Calculated properties

Formula & Case & Method & Si-Ge bond length of the newly formed bond in the product [angstrom] & Si-H bond length of the newly formed bond in the product [angstrom] \\
\hline
(2×1) phase of H-covered Si(001) & reaction SiH2(g) + H* → SiH3* (insertion in a surface bond) at a surface Ge atom next to Si, 2.36 nm² cell & r2SCAN+rVV10 & 2.37 & 1.49 \\
H-covered Ge(111) & reaction SiHSiH3(g) + H* → SiH2(SiH3)* (insertion in a surface bond) at a surface Ge atom, 1.25 nm² cell & r2SCAN+rVV10 & 2.39 & 1.49 \\